DFT results

r2SCAN on HSE06 geometries run on 3C-silicon carbide, oxygen–vacancy defect pair (OC–VSi), 3C polytype, charge -1, spin 1/2, about Cs symmetry, nucleus: C with 3 Si at 1.78 to 1.80 Å, 3.31 Å from the atom with the most spin, mean of 2 alike (remark: in a test radical the isotropic part was over 25% off the all-electron value) finished: ¹³C Fermi contact term a = 30.1 MHz, anisotropic ¹³C HFC A_aniso (A∥ = A_iso + 2A_aniso) = 7.42 MHz